At the PBEsol level, a neutral missing Sc atom (site 1 of 2) in monoclinic Al$_2$Sc$_3$N$_5$ [C2/m, monoclinic] (30 atoms per supercell) (remark: doubtful) shows a net magnetic moment of the simulation cell (spin only) of 0.049 μ_B and a maximum local spin moment of 0.019 μ_B. At the PBE level, N incorporated on the O sublattice (next to 1 Ti) in tetragonal TiZrBa$_2$O$_6$ [P4mm, tetragonal] (1 in every 24 substituted) shows a net magnetic moment of the simulation cell (spin only) of 1 μ_B and a maximum local spin moment of 0.719 μ_B.